Calculations on Y3Co4B4C3 (space group I4/mmm, no. 139) with r²SCAN yield a mean interband ε2 from 800 to 2500 nm of 29.
With r²SCAN, we obtain for MgPd3In2 (space group P-3m1, no. 164) a mean interband ε2 from 800 to 2500 nm of 8.1.
Calculations on Sr2PtSn3 (space group Fmmm, no. 69) with r²SCAN yield a mean interband ε2 from 800 to 2500 nm of 18.
Calculations on TiFeCo2Ir2Ga2 (space group P-4m2, no. 115) with r²SCAN yield a mean interband ε2 from 800 to 2500 nm of 14.
With r²SCAN, we obtain for YNb2Si2 (space group I4/mmm, no. 139) a mean interband ε2 from 800 to 2500 nm of 20.
With r²SCAN, we obtain for Pt2AuZn2 (space group P4/mbm, no. 127) a mean interband ε2 from 800 to 2500 nm of 27.
Calculations on Ba2CuAu3Sb4 (space group P-4m2) with r2SCAN+rVV10 yield a mean interband ε2 from 800 to 2500 nm of 17.
With r²SCAN, we obtain for Ta4Nb4Ru (space group I4/mmm, no. 139) a mean interband ε2 from 800 to 2500 nm of 42.
With r²SCAN, we obtain for LaRh2GaSn (space group P4/nmm, no. 129) a mean interband ε2 from 800 to 2500 nm of 34.
With r²SCAN, we obtain for Sc8CP3Te3 (space group R-3m, no. 166) a mean interband ε2 from 800 to 2500 nm of 7.0.
Calculations on Sc2Zn15Al2 (space group R-3m, no. 166) with r²SCAN yield a mean interband ε2 from 800 to 2500 nm of 44.
Calculations on La5GeS5 (space group C2/m, no. 12) with r2SCAN+rVV10 yield a mean interband ε2 from 800 to 2500 nm of 3.2.
With r²SCAN, we obtain for YMgGa3 (space group Cmcm, no. 63) a mean interband ε2 from 800 to 2500 nm of 21.
With r²SCAN, we obtain for ScTa4Mn5 (space group P4/mmm, no. 123) a mean interband ε2 from 800 to 2500 nm of 31.
Calculations on CaLa2Ir2 (space group P4/mbm, no. 127) with r²SCAN yield a mean interband ε2 from 800 to 2500 nm of 37.
With r²SCAN, we obtain for BaAg6Au6 (space group Immm) a mean interband ε2 from 800 to 2500 nm of 44.